- NbSnS2Se2 (space group P-3m1, No. 164): HSE06 electronic density of states near the Fermi level (within about 0.2 eV) 0.275 states/eV per atom
- GeSbTe3 (space group R3m, No. 160), +3% biaxial strain in the (0001) plane: LDA electronic density of states near the Fermi level (within about 0.2 eV) 0.675 states/eV per atom
- TlGeTe3 (space group P21/m): HSE06 (remark: doubtful: the cell's symmetry or starting geometry may have kept it from a lower structure) electronic density of states near the Fermi level (within about 0.2 eV) 0.242 states/eV per atom
- W4C3 (space group R-3m, No. 166): OFR2 electronic density of states near the Fermi level (within about 0.2 eV) 0.481 states/eV per atom
- Sb2InSn (space group P4/mmm, No. 123), -3% biaxial strain in the (001) plane, other dimensions held: HISS (remark: doubtful: the k-mesh, or the interpolation on it, may be too coarse) electronic density of states near the Fermi level (within about 0.2 eV) 0.417 states/eV per atom, average Fermi velocity 9.659 10⁵ m/s
- V2MoGe2 (space group P4/mbm), +2% biaxial strain in the (110) plane, other dimensions held: PBEsol electronic density of states near the Fermi level (within about 0.2 eV) 0.979 states/eV per atom, strain energy 13.80 meV/atom, average in-plane normal stress (+ tensile, − compressive) 7.692 GPa
- Pd3Zn2In (space group P4/mmm, No. 123): HSE06 electronic density of states near the Fermi level (within about 0.2 eV) 0.254 states/eV per atom
- NbIr2Co (space group P4/mmm, No. 123): PBEsol+SOC electronic density of states near the Fermi level (within about 0.2 eV) 0.532 states/eV per atom
- YGaCu2O2Se2 (space group P4mm, No. 99): r2SCAN electronic density of states near the Fermi level (within about 0.2 eV) 0.259 states/eV per atom
- MnInAl2 (space group I4/mmm, No. 139): r²SCAN-L electronic density of states near the Fermi level (within about 0.2 eV) 0.368 states/eV per atom, average Fermi velocity 3.725 10⁵ m/s, spin polarisation in the vicinity of the Fermi level 53.54 %, largest atomic spin magnetic moment 2.346 μ_B
- Al5N3PAs (space group Imm2, No. 44), -0.5% biaxial strain in the (010) plane: OFR2 electronic density of states near the Fermi level (within about 0.2 eV) 0.031 states/eV per atom
- NbSi2O6 (space group P-31m, No. 162), +1.5% uniaxial strain along [0001]: r2SCAN electronic density of states near the Fermi level (within about 0.2 eV) 0.659 states/eV per atom, strain energy 2.088 meV/atom, stress along the uniaxial loading direction (positive for tension) 4.944 GPa
- TaPt3 (space group Pm-3m, No. 221), +1% biaxial strain in the (110) plane: PBEsol electronic density of states near the Fermi level (within about 0.2 eV) 1.249 states/eV per atom, average Fermi velocity 2.545 10⁵ m/s, strain energy 3.387 meV/atom, average in-plane normal stress (+ tensile, − compressive) 3.763 GPa
- Sc3NiGa3Ge2 (space group P-62m, No. 189): LDA electronic density of states near the Fermi level (within about 0.2 eV) 0.511 states/eV per atom
- Ta3Ru2 (space group R-3m, No. 166), on the lattice of Mo3Ru2: LDA electronic density of states near the Fermi level (within about 0.2 eV) 1.213 states/eV per atom
- SrCaIrRh3 (space group R3m), +1% biaxial strain in the (11-20) plane: r2SCAN electronic density of states near the Fermi level (within about 0.2 eV) 0.982 states/eV per atom, strain energy 2.569 meV/atom, average in-plane normal stress (+ tensile, − compressive) 2.185 GPa